{"formula": "layered hexagonal (held flat) AlN with Mg on 16.7% of the cation sites and Zr on 16.7% of the cation sites", "case": "clamped to the wurtzite phase's (0001) plane at +1% biaxial strain, one quasi-random Al32Mg8Zr8N48 cell", "xc": "DFT (LDA)", "remark": "not checked against measurements", "energy relative to the wurtzite film [meV per formula unit]": 157.1}